Calculations on Pb3Ta2O8 (R-3m) with r²SCAN+rVV10 yield an electron effective mass of 1.29 electron masses.
Calculations on TaAsO5 (P4/nmm) with r2SCAN meta-GGA yield an electron effective mass of 0.89 electron masses.
With DFT (PBEsol), we obtain for Sc2Ga3N5 (Imm2, #44) (remark: doubtful) an electron effective mass of 0.79 electron masses.
With AK13, we obtain for KLi2Sb (Fm-3m, #225) (remark: doubtful) an electron effective mass of 0.54 electron masses.
With r²SCAN+D3(BJ), we obtain for Sc3AlO6 (R-3, #148) an electron effective mass of 2.81 electron masses.
With DFT-LDA, we obtain for AgAl3As2Se2 (P-4m2) an electron effective mass of 0.12 electron masses.
Calculations on CdSn2O2Br2 (C2/m, #12) with DFT-LDA yield an electron effective mass of 0.43 electron masses.
With BEEF-vdW, we obtain for Ba2ScO3Cl (P4/nmm, #129) an electron effective mass of 0.70 electron masses.
With DFT (PBEsol), we obtain for K2Li2ThS4 (C2/m) (remark: doubtful) an electron effective mass of 0.90 electron masses.
Calculations on Fr3CsPt2H4 (Amm2, #38) with r2SCAN meta-GGA yield an electron effective mass of 0.41 electron masses.
With DFT (PBEsol), we obtain for Cd3ZnTe4 (Pmm2, #25) an electron effective mass of 0.06 electron masses.
With mTASK, we obtain for Ca2CdSe2F2 (P-4m2, #115) an electron effective mass of 0.41 electron masses.
Calculations on K2Li2SSe (P4mm, #99) with mTASK yield an electron effective mass of 0.58 electron masses.
Calculations on TiSiO4 (C2221) with LAK (remark: doubtful) yield an electron effective mass of 3.89 electron masses.
With DFT (PBEsol), we obtain for KLiBe2Bi2 (P-3m1, #164) an electron effective mass of 0.09 electron masses.
Calculations on SrH2CdO2Cl2 (P3m1, #156) with DFT (PBEsol) yield an electron effective mass of 0.42 electron masses.
With HSE06 hybrid DFT, we obtain for W3Ge2Si4 (C222, #21) (remark: doubtful: the gap is so narrow that the bands may be inverted) an electron effective mass of 0.36 electron masses.
Calculations on CsRbKBi (F-43m, #216) with DFT-LDA yield an electron effective mass of 0.05 electron masses.
With HLE16, we obtain for ZnTa2O6 (C2, #5) (remark: doubtful) an electron effective mass of 1.47 electron masses.
With r2SCAN meta-GGA, we obtain for ZrAuAl (F-43m, #216) an electron effective mass of 0.40 electron masses.
With DFT (PBEsol), we obtain for Cu2GaBSe4 (I-4, #82) an electron effective mass of 0.10 electron masses.
Calculations on Ag2AsOF5 (Imm2, #44) with DFT (PBEsol) yield an electron effective mass of 0.53 electron masses.
Calculations on Sr4SeSBr4 (C2/m, #12) with r²SCAN+D3(BJ) (remark: doubtful) yield an electron effective mass of 0.76 electron masses.
With DFT (PBEsol), we obtain for ZnY2GeO6 (R-3) an electron effective mass of 0.49 electron masses.